Compound & Space group & Case & Method & Surface energy per unit area [J/m²] \\
\hline
(101̄0) hexagonal LiTlGe surface & P6₃mc, hexagonal & 11.7 Å thin film & DFT-PBEsol & 0.52 \\